Computed values

RuNa5O4 (C2/m) | PBEsol | formation energy: -1.26 eV atom⁻¹
SnGa4Pd3Ba2 (C222), neutral Ga vacancy (V(Ga)) (site 1 of 3), 30-atom host supercell, chemical potentials taken from the elemental phases | MACE-MPA-0 (machine-learned potential) | defect formation energy: 1.30 eV
Co6Fe3Al2In (Immm) | PBEsol | formation energy: -0.20 eV atom⁻¹
TiCrAgS4 (P2) | r²SCAN | calculated largest energy gap near the Fermi level: 0.360 eV | calculated HOMO-LUMO energy gap ΔE_HL: 0.360 eV
In2Ag6Ni3 (C2/m) | HSE06 | volume per atom: 16.1 Å³/atom
G-phase Al12Mn, substitutional Tl impurity at the Al site (Tl(Al)), 8.33% Tl doping | r²SCAN | unit-cell edge length a: 7.543 angstrom | mean dopant-site bond length (CN = 11): 2.898 angstrom | volume change per atom: 5.315 %
TaFePt2 (I4/mmm), neutral Ta vacancy, 36-atom cell, from the pure elements | PBEsol | defect formation energy: 3.51 eV
Ga2In2BAs5 (I-4m2), substitutional Te impurity at the B site (Te(B)), 1-in-5 replacement | PBEsol (remark: doubtful) | substitution energy E_sub: -1.82 eV
PdSi7O16 (P1), dopants on mutually distant sites | PBEsol | calculated largest energy gap near the Fermi level: 2.037 eV | calculated HOMO-LUMO energy gap ΔE_HL: 0.296 eV
ZnCdMgSe3 (P3m1), neutral Mg vacancy (V(Mg)) (site 2 of 2), 48-atom host supercell, chemical potentials taken from the elemental phases | PET-OMat-S+D3(BJ) (machine-learned potential) | defect formation energy: 4.25 eV
Cr2MoW3 (P4/mmm) | r2SCAN+rVV10 | volume per atom: 14.3 Å³/atom
BiLu2O2, (101)-cut slab, about 7 Å thick, orientation given in the ordered crystal's axes, with yttrium in place of the outermost lutetium | r²SCAN (remark: doubtful) | WF: 2.56 eV
ZnGeO3 ilmenite | PBEsol | formation energy: -1.66 eV atom⁻¹
GaMoO3 (1 1 0) (C2/c), 13.4 Å thick | HISS (remark: not the ground state) | CBM depth below vacuum: 3.04 eV
GaZn2Au (1 1 0) (P4/mmm), 7.4 Å thick | HSE12 (remark: doubtful: it includes the strain energy of another functional's geometry) | γ_surf: 0.44 J m-2
PtHfGe (Pnma), substitutional As impurity at the Ge site (As(Ge)), 1-in-8 replacement | HSE06 | calculated HOMO-LUMO energy gap ΔE_HL: 0.000 eV
AgPt3 (C2/m) | PBEsol (remark: doubtful: it relaxed to a cell whose proportions differ from the given one's by over 8%) | N(E) within ~0.4 eV of E_F: 1.095 states/eV per atom
Rh2LaSrN2 (P-4m2), substitutional C impurity at the N site (C(N)), 1-in-8 replacement | HSE06 (remark: doubtful) | substitution energy E_sub: 1.10 eV
Bi2SnAu (1 0 0) (Pmmn), 3.9 Å thick | mBEEF | WF: 4.44 eV
MnCrIn2O6 (P1), substitutional S impurity at the O site (S(O)) (site 4 of 6), 1-in-18 replacement | HSE06 | calculated largest energy gap near the Fermi level: 2.049 eV | calculated HOMO-LUMO energy gap ΔE_HL: 2.049 eV | net spin magnetic moment per cell: 21 μB | maximum local spin moment: 3.528 μB
MgPb3Sn2S6 (P3m1), Se substituting for S (site 6 of 6), 1 in 18 | HSE06 (remark: doubtful: the cells may differ in a second way, such as a distortion that only some of them made, so their differences needn't come from the stated change) | substitution energy E_sub: -0.19 eV
In2Ti4Hf2C (1 0 1) (I4/mmm), 9.8 Å thick | r²SCAN (remark: doubtful: the cells may differ in a second way, such as a distortion that only some of them made, so their differences needn't come from the stated change) | γ_surf: 1.74 J m-2
Cs2NaIrCl6 (P-3m1) | HISS | calculated largest energy gap near the Fermi level: 4.578 eV | calculated HOMO-LUMO energy gap ΔE_HL: 4.578 eV
sodalite-type Al6Cd4O12S, neutral O vacancy (V(O)), periodic cell with 46 atoms | evGW@r2SCAN | calculated largest energy gap near the Fermi level: 4.590 eV | calculated HOMO-LUMO energy gap ΔE_HL: 4.590 eV
Ag2Zn2Cd6Sr (Amm2) | optB86b-vdW | volume per atom: 21.7 Å³/atom
Al6Ta, (101)-cut slab, thickness ≈ 8 Å, indexed as {771} in the underlying cubic cell, Cu substituted for the outermost Al | HSE06 | WF: 4.18 eV
CuAg5 (P-3m1) | optPBE-vdW | N(E) within ~0.2 eV of E_F: 0.270 states/eV per atom
CrNbP (P-62m) | PBEsol | magnetic moment per atom: 0.05 μ_B/atom
ScInSi2O7 (Imma) | r²SCAN | Debye temperature Θ_D from the average sound velocity: 792.4 K
Sn2CaSrTe4 (P2/m), neutral Te vacancy (V(Te)) (next to 2 Ca, 3 Sn and 1 Sr), 32-atom host supercell, chemical potentials taken from the elemental phases | MACE-MPA-0 (machine-learned potential) | defect formation energy: 2.55 eV
PbCa (1 0 1) (P4/mmm), 11.2 Å thick | r²SCAN | average nearest-neighbour interatomic distance: 3.367 angstrom | height difference between the highest and lowest nuclei in the film: 8.506 angstrom | minimum interatomic distance: 3.344 angstrom
Ta2Ni3Rh (Amm2) | PBEsol | volume per atom: 13.4 Å³/atom